Simulation summary

Q: What does MACE-MPA-0 (machine-learned potential) give for trigonal CsNaPH (space group P3m1)?
A: The Hill shear modulus is 10.13 GPa, the isotropic Young's modulus in the Voigt–Reuss–Hill (VRH) scheme is 25.02 GPa, the elastic stiffness coefficient c11 is 41.65 GPa, the elastic stiffness coefficient c12 is 13.74 GPa, the elastic stiffness coefficient c13 is 7.80 GPa and the elastic stiffness coefficient c33 is 16.47 GPa.

Task: estimate the PET-MAD-S 1.6 (machine-learned potential) result for MgGaAlSe2S2 (space group C2).
Answer: Hill shear modulus 23.33 GPa, isotropic Young's modulus in the Voigt–Reuss–Hill (VRH) scheme 58.89 GPa, highest phonon frequency at q = 0 for the cell used in the calculation 432.4 cm⁻¹, Hill-averaged Poisson ratio 0.262, vL (polycrystal) 4.601 km s⁻¹ and transverse elastic wave velocity in the polycrystal 2.612 km s⁻¹

Q: What does PET-MAD-S 1.6 (machine-learned potential) give for monoclinic Ge10Sn3SiC2 (space group Cm)?
A: The Hill shear modulus is 42.80 GPa, the isotropic Young's modulus in the Voigt–Reuss–Hill (VRH) scheme is 108.0 GPa, the highest phonon frequency at q = 0 for the cell used in the calculation is 541.6 cm⁻¹, the energy of mixing ΔE_mix (reference states: Ge5Si2C and Ge5Sn2C, both in space group Cmm2) is 16.76 meV/atom, the Hill-averaged Poisson ratio is 0.262 and the hardness (Vickers, empirical estimate) is 6.462 GPa.

Task: estimate the MACE-MPA-0 (machine-learned potential) result for trigonal SnPt3Te8 (space group P-3m1).
Answer: Hill shear modulus 25.03 GPa, isotropic Young's modulus in the Voigt–Reuss–Hill (VRH) scheme 64.83 GPa, elastic stiffness coefficient c11 122.1 GPa, elastic stiffness coefficient c12 44.47 GPa, elastic stiffness coefficient c13 39.85 GPa and elastic stiffness coefficient c33 46.41 GPa